δ′-Ti2N, +1.5% biaxial strain parallel to (001)
functional: PET-OMAD-S (machine-learned potential)
strain-induced change in total energy: 6.645 meV/atom
mean in-plane normal stress in the tension-positive convention: 5.572 GPa

Cd2HgSTe2 (Imm2, no. 44), +1.6% strain along [001], no Poisson relaxation
functional: LDA
strain-induced change in total energy: 1.418 meV/atom
σ_uniaxial (tensile > 0): 0.933 GPa